[CCSD(T)//PBE0-D3(BJ)] gas-phase reaction AlH(CH3)2 → AlH(CH2) + CH4 (remark: the same calculation in ωB97M-V missed its lab check on main-group barriers): single-step activation enthalpy at 298 K = 321.4 kJ mol⁻¹
[r2SCAN] a-Ga-Zn-O (cation ratio Ga:Zn = 1:5), O atom (bonded to 3 Zn; 3.75 Å from the defect) at interstitial H (charge +1; as a hydroxyl; nearest metals Zn at 2.4 Å, Zn at 2.6 Å, Zn at 2.6 Å, Zn at 2.6 Å and Zn at 2.7 Å) (remark: such values missed their lab check; a learned potential made the glass): ¹⁷O QCC (C_Q) = 5.00 MHz, quadrupolar asymmetry parameter η_Q = 0.55
[HSE06] O_i in amorphous InGaZnO4 with a low mass density of 4.75 g/cm³, at a site where it rests at charge 0 as a peroxide ion, with O bonded to Ga at 1.90 Å, Ga at 1.95 Å, and O bonded to Zn at 2.07 Å, In at 2.33 Å (remark: a learned potential made the glass; not checked against measurements, and a related check on crystals missed; the RPA puts such levels lower in energy; one site in one model): transition level (0/2-) below E_c = 1.06 eV
[transition-state theory on rev-vdW-DF2//r²SCAN+rVV10] CuCl2 surface with (001) orientation, ligand transfer Cl* + HCOOH → HCOO* + HCl, which hands HCOO to a top Cu atom (originally bonded to 4 Cl), 1.67 nm² cell (remark: r2SCAN+rVV10 missed its lab check on barriers; a lower magnetic state may exist; its electronic state is in doubt; the saddle may be that of another motion): log10(rate/s⁻¹) per free site, from the gas at 1 Torr and 150 °C = -17.0, log10(rate/s⁻¹) per free site, from the gas at 1 Torr and 250 °C = -13.4, log10(rate/s⁻¹) per free site, from the gas at 1 Torr and 350 °C = -11.0, log10 of the surface reaction rate constant in s⁻¹ at 150 °C, from the adsorbed state = -8.9, log10 of the surface reaction rate constant in s⁻¹ at 250 °C, from the adsorbed state = -5.0, log10 of the surface reaction rate constant in s⁻¹ at 350 °C, from the adsorbed state = -2.4
[r2SCAN] amorphous InGaZnO_x (In/Ga/Zn molar ratio 1/3/6), In atom (with a share of the trapped electrons; neighbours O at 2.16, 2.18, 2.24 and 2.43 Å; nearest metal Zn at 2.60 Å; 5.08 Å from the defect) at interstitial H (charge -1; as a hydroxyl; nearest metals Zn at 2.4 Å, Ga at 2.4 Å, Zn at 2.6 Å, Ga at 2.9 Å and Zn at 3.2 Å) (remark: a learned potential made the glass; it may ionize in a larger cell; metals trap two of the electrons, and in HSE06 such forms are almost never as stable as charge +1): excess s-electron population in the atomic sphere over that of the same atom in the absence of the defect = 0.19
[ωB97M-V//ωB97X-D3(BJ)] WCl4⁻ + Cl dissociation channel of isolated WCl5⁻ (remark: not checked against measurements): ΔE of dissociation at 0 K = 3.92 eV
[CCSD(T) with measured sublimation enthalpies and rev-vdW-DF2's formation energy of the solid] reaction Ni(PF3)4(g) + AlH3(N(CH3)3)(g) → NiAl(s) + N(CH3)3(g) + 4 PF3(g) + 3/2 H2(g): ΔH_r at 298 K = 0.67 eV
[harmonic transition-state theory on rev-vdW-DF2] dissociation of adsorbed CH3NCH2 into adsorbed CH3NCH and adsorbed H on the Si-terminated (021) surface of C49-TiSi2 (indexed with a < c < b) (remark: this method missed its lab check on barriers): log10 of the rate constant of the forward reaction in s⁻¹ at 200 °C = 8.3, log10 of the rate constant of the forward reaction in s⁻¹ at 300 °C = 9.2, log10 of the rate constant of the forward reaction in s⁻¹ at 400 °C = 9.7, lg(k_rev/s⁻¹) at 300 °C, site-normalised, unit coverages = 6.5, log10 of the reaction probability per incident gas molecule at 300 °C = 0.0
[r2SCAN] aluminum [Fm-3m], pair of substitutional manganese (replacing aluminum) and interstitial nitrogen atoms, 108-site supercell, 1.93 Å apart, sharing no host neighbours, N beside 3 Al (remark: not checked against measurements): E_b (positive if bound) = -0.398 eV
[r²SCAN+rVV10] amorphous Si3N4 surface with 4.3 NH2 nm⁻² and 4.3 NH nm⁻², reaction N-H* + Mo(NtBu)2(NMe2)2 → N-Mo(NtBu)2(NMe2)* + HNMe2 (Mo(NtBu)2(NMe2)2 = bis(tert-butylimido)bis(dimethylamido)molybdenum) at a full inhibitor layer of acetic acid (bound by AcOH + NH2* → C2H3O2* + NH3; 4.3 per nm²), 1.16 nm² cell (remark: not checked against measurements; an unconfirmed saddle; crowded by its periodic images; its edge-sharing tetrahedra may be unusually reactive; one patch of a glass that a learned potential made; the slab has a lower form): ΔE‡ (from the adsorbed state) = 2.17 eV
[r2SCAN] wurtzite gallium nitride, substitutional Cd impurity at the Ga site, in its lowest form at each charge (remark: not checked against measurements): lowest eigenvalue of the elastic dipole tensor in charge state 0 (positive for lattice expansion) = 6.4 eV, P_2 (q = 0), elastic dipole tensor eigenvalue with P_1 ≤ P_2 ≤ P_3 (positive for expansion) = 11.7 eV, highest principal component of the elastic dipole tensor, P_max (charge state 0, positive for expansion of the host) = 12.0 eV
[HSE06 ΔSCF on r²SCAN+rVV10 geometries] surface-hydroxylated (0001) α-Al2O3 (areal density of bridging OH = 15.3 nm⁻²), O atom (in a molecule with no bond to the surface; bonded to H and C; donating an H bond to O) of intact adsorbed acetic acid, coverage 0.73 per nm² (remark: not checked against measurements): O 1s binding energy shift relative to O bonded to H and C in gas-phase AcOH = -2.58 eV
[r²SCAN+rVV10] clean tungsten (110) surface, (diisopropylamino)silane adsorbed, 1.13 nm² cell: Δμ_z of the cell on adsorption, with z along the outward normal and positive meaning positive end outward = 0.53 e Å, ΔΦ_ads = -0.85 eV, zero-point energy (ZPE) contribution to the adsorption energy = -0.04 eV, harmonic ΔS of adsorption at 250 °C and 1 bar = -209 J/(mol K)
[a collision-limit estimate on CCSD(T)//PBE0-D3(BJ)] gas-phase reaction Sn(NMe2)(OH)3 → Sn(OH)3 + NMe2 (remark: not checked against measurements): common logarithm of an upper bound on the high-pressure-limit rate constant in s⁻¹ at 200 °C = -9.1, common logarithm of an upper bound on the high-pressure-limit rate constant in s⁻¹ at 300 °C = -4.1, common logarithm of an upper bound on the high-pressure-limit rate constant in s⁻¹ at 400 °C = -0.7
[r²SCAN-D4/SMD//B3LYP-D4 with no outer waters] aqueous conversion of [Zn(NH2OH)2(H2O)4]²⁺ (octahedral, singlet, ligand bound by 1 O on N and 1 amine N, protonated at O on N and amine N) to [Zn(NH2OH)2(H2O)3]²⁺ (trigonal bipyramidal, singlet, ligand bound by 1 O on N and 1 amine N, protonated at O on N and amine N), balanced by liquid water; ligand, in any protonation state: hydroxylamine (remark: not checked against measurements; a structure keeps a stray imaginary mode): standard Gibbs energy difference (products − reactants) at 25 °C = 17.0 kJ mol⁻¹
[r2SCAN] molybdenum disulphide, S knock-on, 2H polytype, bonded to 3 Mo, 150-atom cell at 0 K, at r2SCAN+rVV10's lattice, kicked about 3° off [000-1], 128° from pointing at a bonded neighbour, on a line that passes 0.2 Å from the Mo atom 4.7 Å ahead, one trajectory after a recoil of 8.29 eV (remark: not checked against measurements): excess energy of the relaxed damaged cell over the undamaged cell = 6.01 eV
[rev-vdW-DF2] the reaction OH* → H* + O* on Rh(111) precovered with 6.0 CH3C per nm², 1.01 nm² cell: stretched O-H bond length in the TS geometry (bond breaking) = 1.44 angstrom, magnitude of the TS imaginary frequency with the slab atoms held fixed = 1131 cm⁻¹, q_Bader(ads) at the TS = -0.62 e, zero-point energy correction to the forward activation energy = -0.18 eV
[PW6B95-D3(BJ)//ωB97X-D3(BJ)] gas-phase ligand exchange MoH2Cp2 + Al(CH3)2Cl → MoHCp2Cl + AlH(CH3)2 (remark: not checked against measurements): ΔH_rxn at 298 K = 107.0 kJ mol⁻¹
[ωB97X-D3(BJ)] transition state of the gas-phase oxidative addition Ir(Me-amd)(CO)2 + H2 → IrH2(Me-amd)(CO)2, singlet path; Me-amd: N,N'-dimethylacetamidinate: absolute frequency of the imaginary mode = 188 cm⁻¹, Σq_Hirshfeld (atoms of reactant 1) = -0.05 e
[LDA on r²SCAN geometries] TiGe2 [Fddd], slip by [010] on (001), between atomic planes 2.19 Å apart, axes b < a < c (remark: not checked against measurements): unstable stacking energy, atoms relaxed only perpendicular to the fault plane = 1671 mJ/m²
[PBEsol] W adatom on Si-terminated W5Si3-type W5Si3(100), ideal cut, lowest-energy termination (remark: the same calculation in r2SCAN missed its lab check on pure metals' adatoms; a lower path may exist): migration barrier across [001] = 2.11 eV, activation energy Q for diffusion transverse to [001], formation plus migration, at exact stoichiometry and 300 °C = 2.92 eV
[RPBE + defect scattering theory] scandium trialuminide [Pm-3m], substitutional Mo impurity at the Al site (remark: not checked against measurements): residual resistivity per atomic percent in the dilute limit = 29.2 μΩ cm per at.%
[ωB97M-V/SMD//B3LYP-D4] first intermediate in the aqueous cleavage of the Si-N bond of Si(NH2)3-N(SiH3)2 (a cluster model of silicon nitride) by water (helped by ethylenediamine), 3 further explicit waters, etchant at 1 mol/L, associative path; at this point: adduct: Si(central)–N(leaving) Wiberg index = 0.64, IAO charge on the central Si atom = 1.69 e, net atomic charge of the leaving N from IAO population analysis = -1.32 e, Wiberg bond index of the newly formed Si–O bond = 0.47
[r²SCAN+rVV10] t-ZrO2:Sc (P42/nmc) with 6.25% Sc on the cation sublattice and 1.56% charge-compensating V_O on the O sublattice, clamped to the polar phase's (111) plane at +1% biaxial strain, in its own lowest orientation, one quasi-random Zr30Sc2O63 cell (remark: this method missed its lab check): ΔE relative to the polar Pca2_1 film = 11.6 meV per formula unit